crystal; system; method; remark; result
OH-terminated α-cristobalite SiO₂(101), 4.9 single SiOH/nm²; "reaction O-AlMeCl* + O3 → O-AlCl(OOOMe)* (oxidant's insertion; following O-H* + AlMe2Cl → O-AlMeCl* + CH4; the grafted Al is bonded to one O and one OH of the surface), in-plane supercell area 1.63 nm²"; rev-vdW-DF2//r2SCAN+rVV10; not checked against measurements; "adsorption energy before reaction (negative if bound) -0.24 eV; reaction energy (from the separated reactants to the product) -3.20 eV"
monoclinic HfO₂; Ta_{Hf}-Sr_{Hf}, charge -2, spin 1/2, about C1 symmetry, nucleus: Ta with 7 O at 1.94 to 2.29 Å, part of the defect and with the most spin; HSE06; "transition-metal guests' couplings missed their lab check; much of the isotropic part may be the PAW potential's error; the PAW potential made test molecules' isotropic parts too large; the orbital term is left out, and may be large; the isotropic part lacks core polarization; in a test radical the isotropic part was over 25% off the all-electron value"; isotropic ¹⁸¹Ta hyperfine coupling a -458 MHz